r²SCAN gives ZrGaSb (space group P4/nmm, no. 129) an energy of formation of -0.51 eV/atom.
r²SCAN gives half-Heusler LiAlSi an energy of formation of -0.25 eV/atom.